We ran GAM on Na2PtSe2 (Cmc21, #36) and found that its mean clamped-ion dielectric constant is 7.155 and its static refractive index n(0) averaged over directions is 2.675. When Na2Au2Ba2Te3Se (P1) is calculated with DFT-PBEsol, the mean clamped-ion dielectric constant is 6.530 and the static refractive index n(0) averaged over directions is 2.555. We ran DFT-PBEsol on Ge3P4 (P31c) (remark: doubtful) and found that its mean clamped-ion dielectric constant is 20.09 and its static refractive index n(0) averaged over directions is 4.482. When Sr3V2O8 (R-3m) is calculated with DFT-PBEsol, the mean clamped-ion dielectric constant is 3.913, the static refractive index n(0) averaged over directions is 1.978 and the birefringence Δn (ne − no) is 0.012. We ran DFT-PBEsol on Sr3AsIBr2 (P4/mmm, #123) (remark: doubtful) and found that its mean clamped-ion dielectric constant is 5.253 and its static refractive index n(0) averaged over directions is 2.292. When CsAgOsO4 (I-4) (on the lattice of CsNaOsO4) is calculated with DFT-r2SCAN (remark: doubtful), the mean clamped-ion dielectric constant is 3.424 and the static refractive index n(0) averaged over directions is 1.850. We ran DFT-PBEsol on Na2TlSbSe4 (I-42m) and found that its mean clamped-ion dielectric constant is 6.759 and its static refractive index n(0) averaged over directions is 2.600. We ran DFT-PBEsol on BaCu2HfSe4 (I222, #23) (remark: doubtful) and found that its mean clamped-ion dielectric constant is 8.131 and its static refractive index n(0) averaged over directions is 2.851. When Cs4AuCuAs2 (C2/m, #12) (+0.75% uniaxial deformation along [100]) is calculated with DFT-r2SCAN (remark: doubtful), the mean clamped-ion dielectric constant is 6.311 and the static refractive index n(0) averaged over directions is 2.512. When BaScGeF (P4/nmm, #129) (under biaxial strain of +2% in the (110) plane) is calculated with DFT-PBEsol (remark: doubtful), the mean clamped-ion dielectric constant is 9.269 and the static refractive index n(0) averaged over directions is 3.045. When ordered Ca2SnSe2.5S0.5 (C2, #5) is calculated with DFT-r2SCAN, the mean clamped-ion dielectric constant is 8.973 and the static refractive index n(0) averaged over directions is 2.995. When SrPb4Se2S3 (Immm) is calculated with DFT-PBEsol (remark: doubtful), the mean clamped-ion dielectric constant is 14.18 and the static refractive index n(0) averaged over directions is 3.766. When ordered Al1.5Ga0.5CO (Fmm2, #42) is calculated with DFT-PBEsol (remark: doubtful), the mean clamped-ion dielectric constant is 5.835 and the static refractive index n(0) averaged over directions is 2.416. When BeZnTeS (Pm, #6) is calculated with DFT (LDA) (remark: doubtful), the mean clamped-ion dielectric constant is 7.187 and the static refractive index n(0) averaged over directions is 2.681. When MgCd2SeSTe (Cm, #8) is calculated with DFT-PBEsol (remark: doubtful), the mean clamped-ion dielectric constant is 6.580 and the static refractive index n(0) averaged over directions is 2.565. When ScBiO3 (Cc, #9) is calculated with DFT-r2SCAN, the mean clamped-ion dielectric constant is 5.266 and the static refractive index n(0) averaged over directions is 2.295. When ordered Mg0.5Cd0.5Al2O4 (F-43m, #216) is calculated with PBEsol+D4, the mean clamped-ion dielectric constant is 3.412, the static refractive index n(0) averaged over directions is 1.847 and the birefringence Δn (ne − no) is 0.000. We ran r²SCAN+D3(BJ)-ATM on K3BP2 (C2/c) and found that its mean clamped-ion dielectric constant is 4.049 and its static refractive index n(0) averaged over directions is 2.012. When YScO4 (Cm) (+1% biaxial strain in the (010) plane) is calculated with SOGGA, the mean clamped-ion dielectric constant is 4.614 and the static refractive index n(0) averaged over directions is 2.148. We ran DFT-PBEsol on InGaAl4P2As4 (Cm, #8) (+3% biaxial strain parallel to (100), zero out-of-plane strain) (remark: doubtful) and found that its mean clamped-ion dielectric constant is 10.71 and its static refractive index n(0) averaged over directions is 3.273. We ran DFT-PBEsol on NaBaCaAgBr6 (R3, #146) and found that its mean clamped-ion dielectric constant is 3.496, its static refractive index n(0) averaged over directions is 1.870 and its birefringence Δn (ne − no) is -0.002. We ran DFT-PBEsol on LiLa2AuO2Se2 (P-4m2, #115) (+2.4% biaxial strain parallel to (001), zero out-of-plane strain) (remark: doubtful) and found that its mean clamped-ion dielectric constant is 7.929 and its static refractive index n(0) averaged over directions is 2.816. We ran DFT-PBEsol on K4OBrI (I4mm, #107) (remark: doubtful) and found that its mean clamped-ion dielectric constant is 2.910 and its static refractive index n(0) averaged over directions is 1.706. We ran DFT-PBEsol on RbBrF (I4/mmm, #139) and found that its mean clamped-ion dielectric constant is 2.864, its static refractive index n(0) averaged over directions is 1.692 and its birefringence Δn (ne − no) is 0.436.